First-principles data

C₅H₄AgF₃N₂O₃S (space group C2/c, monoclinic) was studied in r2SCAN+rVV10, where its conduction-band effective mass along b equals 2.9 mₑ and its electron effective mass perpendicular to the ab plane equals 21 mₑ. Within r²SCAN, TlCr₂PaO₈ (space group C2/m, monoclinic) is found to have an electron effective mass along the a axis of 1.7 mₑ, a conduction-band effective mass along b of 2.8 mₑ and a me* along c of 47 mₑ. Within r²SCAN, NaCaF₄ (space group C2/m, monoclinic) is found to have a [101̄]-direction electron mass of 1.2 mₑ, a [101]-direction electron mass of 22 mₑ and a conduction-band effective mass along b of 35 mₑ. Within r2SCAN+rVV10, Ca3Al2Sb4 (space group Pnnm) is found to have a me* along c of 0.12 mₑ, a conduction-band effective mass along b of 1.0 mₑ and an electron effective mass along the a axis of 1.4 mₑ. Within r²SCAN, Na₂YInO₄ (space group P2/m, monoclinic) is found to have a me* (3° from [100]) of 0.32 mₑ, a conduction-band effective mass along b of 0.33 mₑ and an effective electron mass at 3° to the ab-plane normal of 0.44 mₑ. Eu3BiV4O16 (space group C222) was studied in r²SCAN, where its electron effective mass along the a axis equals 13 mₑ. FeRhTeO₆ (space group P4₂nm, tetragonal) was studied in r2SCAN+U, where its effective mass of electrons in the (001) plane equals 0.82 mₑ and its me* along c equals 1.4 mₑ. Co₃OF₅ (space group Cm, monoclinic) was studied in r2SCAN+U, where its me* (10° from [100]) equals 23 mₑ. AcCo₄O₈ (space group C2/m, monoclinic) was studied in r2SCAN+U, where its electron effective mass along the a axis equals 4.2 mₑ and its conduction-band effective mass along b equals 9.2 mₑ. Within r²SCAN, Sr₂CuF₆ (space group Pba2, orthorhombic) is found to have an electron effective mass along the a axis of 29 mₑ and a conduction-band effective mass along b of 36 mₑ. Within r2SCAN+U, Ce4FeO10 (space group P2/c) is found to have a me* along c of 1.1 mₑ and a conduction-band effective mass along b of 1.4 mₑ. Sm₂Hf₂O₅S₂ (space group I4/mmm, tetragonal) was studied in r²SCAN, where its effective mass of electrons in the (001) plane equals 0.38 mₑ and its me* along c equals 33 mₑ. Tl₂Ge₃Br₈ (space group C2/m, monoclinic) was studied in r2SCAN+rVV10, where its conduction-band effective mass along b equals 0.42 mₑ, its electron effective mass at 18° from [101] equals 0.71 mₑ and its electron effective mass at 24° from [101̄] equals 0.99 mₑ. Within r2SCAN+rVV10, Cs2PdI3Br (space group Amm2) is found to have a conduction-band effective mass along b of 0.48 mₑ, a me* along c of 0.59 mₑ and an electron effective mass along the a axis of 12 mₑ. Within r2SCAN+U, La2Mo2O7 (space group I41/a) is found to have an effective mass of electrons in the (001) plane of 1.6 mₑ and a me* along c of 2.8 mₑ. CaAgInF6 (space group P42nm) was studied in r²SCAN, where its effective mass of electrons in the (001) plane equals 0.57 mₑ and its me* along c equals 0.55 mₑ. Tl₂Ac₂Ti₃O₁₀ (space group I4/mmm, tetragonal) was studied in r2SCAN+rVV10, where its effective mass of electrons in the (001) plane equals 0.46 mₑ. Within r2SCAN+U, Li₂FeV(PO₄)₂(OH)₂ (space group P1̄, triclinic) is found to have an electron effective mass along a direction 8° from [001] of 7.0 mₑ and an effective electron mass at 17° to the a* axis of 29 mₑ. BAsSe₄ (space group I4̄, tetragonal) was studied in r2SCAN+rVV10, where its effective mass of electrons in the (001) plane equals 0.74 mₑ and its me* along c equals 0.48 mₑ. Mg₁₅ZnO₁₆ (space group P4/mmm, tetragonal) was studied in r²SCAN, where its effective mass of electrons in the (001) plane equals 0.38 mₑ and its me* along c equals 0.39 mₑ. Within r²SCAN, Dy2ZnS4 (space group Pnma) is found to have a conduction-band effective mass along b of 0.35 mₑ, an electron effective mass along the a axis of 0.92 mₑ and a me* along c of 2.0 mₑ. Within r²SCAN, Ca₃Si₉B₃₆C (space group R3m, rhombohedral) is found to have an effective mass of electrons in the (001) plane of 0.46 mₑ and a me* along c of 2.9 mₑ. Within r²SCAN, DyCu(TeO3)2Cl (space group P21/c) is found to have a me* (2° from [100]) of 33 mₑ. Within r²SCAN, Ba7BrClF12 (space group P-6) is found to have an effective mass of electrons in the (001) plane of 0.80 mₑ and a me* along c of 0.48 mₑ.